Simulation summary

formula; system; functional; Ge-Si bond distance (bond to the leaving group) [Å]; absolute value of the imaginary frequency [1/cm]
second transition state of Ge-Si bond rupture in the wet etching of SiGe by aqueous HF2⁻ (cluster model Ge(SiH3)(OH)2-SiH3); "2 further explicit waters, etchant at 1 mol/L, associative path; at this point: Ge-Si breaks and 2 H transfers"; B3LYP-D4/C-PCM; 3.513; 61